Calculated properties

* Al5P3Sb2 (space group I-4m2), (100) surface, 6.1 Å film: DFT (PBEsol) specific surface energy 0.81 J m-2
* MnNbP2 (space group P-3m1): DFT (PBE) net magnetization 0.49 μB per atom
* ScTaO4 (space group Pc), nitrogen-on-oxygen substitution (site 1 of 4), N doping level: 6.25%: DFT (PBEsol) M_tot per cell 0.998 μ_B, largest single-site spin moment (m_max) 0.456 μ_B
* L12 AgPt3 (space group Pm-3m): rev-vdW-DF2 enthalpy of formation 0.05 eV per atom
* CaSb2 (space group Cmcm), (100) surface, t_film = 4.6 Å: SevenNet-l3i5 (machine-learned potential) specific surface energy 0.41 J m-2
* purple plague (AuAl2) (space group Fm-3m), (110) surface, 10.7 Å film: DFT (PBE) average nearest-neighbor distance 2.611 angstrom, distance between the top and bottom atomic planes of the slab 8.602 angstrom, minimum nearest-neighbour distance 2.595 angstrom
* AgAl (space group R-3m), (11-20) surface, t_film = 8.9 Å: DFT (PBE) density of states within about 0.2 eV of the Fermi energy 0.416 states/eV per atom
* Ga6N5P (space group Cm): DFT (r2SCAN) enthalpy of formation -0.48 eV per atom